Q: What does r2SCAN give for Nb$_{2}$VC$_{2}$ in C2/m?
A: The surface energy of the easiest face's lowest-energy termination at the highest allowed carbon chemical potential is 2.07 J/m2 and the work function of the most stable termination of the lowest-energy facet under the most C-rich conditions is 3.90 eV.